| formula | symmetry | functional | magnetic moment [μB/atom] |
|---|---|---|---|
| FePd9Al2 | P4/mmm | r2SCAN | 0.00 |
| chromium metaphosphate | P-6c2 | r²SCAN+U | 0.00 |
| bonattite (CuSO4·3H2O) | - | r2SCAN | 0.07 |
| PSc5Sn3 | P6_3/mcm | r2SCAN | 0.00 |
| GeInO6W | P4_2nm | r²SCAN+U | 0.00 |
| trimanganese silicide | Pmmn | r2SCAN | 0.51 |
| CoFe5Hf6 | Immm | r2SCAN | 0.00 |
| Ce3N6Ta2 | I4/mmm | r2SCAN | 0.28 |
| Cs4KO12Pu3 | Immm | r2SCAN | 0.15 |
| K2MnGeCl6 | P-1 | r²SCAN+U+rVV10 | 0.00 |
| Mg2Ni3Rh | R-3m | r2SCAN | 0.07 |
| Se7Sn4U | Cm | r²SCAN+rVV10 | 0.17 |
| FeSc4Te | C2/c | r2SCAN | 0.00 |
| Co4LaSn12 | Im-3 | r2SCAN | 0.00 |
| AgO12Ru3 | R3c | r2SCAN | 0.06 |
| B6CrSc2 | Pbam | r2SCAN | 0.00 |
| CoNiZn4 | Cmmm | r2SCAN | 0.00 |
| ordered Ba0.5Ca0.5La | P4mm | r2SCAN | 0.00 |
| PuRbS3Sn | P2_1/m | r²SCAN+rVV10 | 0.83 |
| AlAuGdLi | F-43m | r2SCAN | 0.00 |
| Np3O9Rb | P1 | r²SCAN+U | 0.00 |
| SrCa2Au | Pnma | r2SCAN | 0.08 |
| Ge2MoO6 | C2/c | r²SCAN+U | 0.22 |
| CrNaO4Rb2 | P2_1 | r²SCAN+U | 0.12 |
| NiO6PdPt2 | Cmmm | r²SCAN+U | 0.00 |
| As2MnRh | Pmn2_1 | r2SCAN | 0.86 |
| CuNa2O12P4 | C2/c | r²SCAN+U | 0.05 |
| Sc4FeIn | C2/c | r2SCAN | 0.17 |
| Cu5Zn4Te3O18 | C2/c | r²SCAN+U | 0.00 |
| Ba7Sr2 | P-31m | r2SCAN | 0.00 |
| AmHO12P4 | P-1 | r2SCAN | 0.33 |
| YCo2As2 | P4/nmm | r2SCAN | 0.17 |